formula, symmetry, functional, rms displacement of Si along one axis at 0 K [pm], rms displacement of Si along one axis at room temperature [pm], rms displacement of Cl along one axis at 0 K [pm], rms displacement of Cl along one axis at room temperature [pm]
monoclinic SiCl3, No. 12, r²SCAN, 5.8, 17.3, 7.6, 22.7